We ran DFT-r2SCAN on Pd6Cu3Sn (space group P21/m, No. 11) and found that its states at the Fermi level is 0.34 per eV per atom. When Zr3RhPd2Al3 (space group P-62m, No. 189) is calculated with DFT-r2SCAN, the states at the Fermi level is 0.56 per eV per atom. When Zr4MnN2 (space group Cmcm) is calculated with DFT-r2SCAN, the states at the Fermi level is 0.43 per eV per atom. When Nb10Ge6B (space group P-31m, No. 162) is calculated with DFT-r2SCAN, the states at the Fermi level is 0.40 per eV per atom. When TaPt3Cu (space group C2/c, No. 15) is calculated with DFT-r2SCAN, the states at the Fermi level is 0.45 per eV per atom. We ran r2SCAN+U on Sr6Ca2CoFe7O24 (space group Cmm2) and found that its states at the Fermi level is 0.10 per eV per atom. When AgPoBr4 (space group Cccm, No. 66) is calculated with r2SCAN+rVV10, the states at the Fermi level is 0.16 per eV per atom. When Ba2InSi (space group Amm2, No. 38) is calculated with DFT-r2SCAN, the states at the Fermi level is 0.52 per eV per atom. When Ca9Sn3N2 (space group P-3m1) is calculated with DFT-r2SCAN, the states at the Fermi level is 0.47 per eV per atom. We ran DFT-r2SCAN on BaZnGa2Ge (space group Imm2) and found that its states at the Fermi level is 0.20 per eV per atom. When NbCrSi (space group P-62m, No. 189) is calculated with DFT-r2SCAN, the states at the Fermi level is 0.48 per eV per atom. We ran DFT-r2SCAN on La2Zr3Zn2 (space group R3m, No. 160) and found that its states at the Fermi level is 0.64 per eV per atom.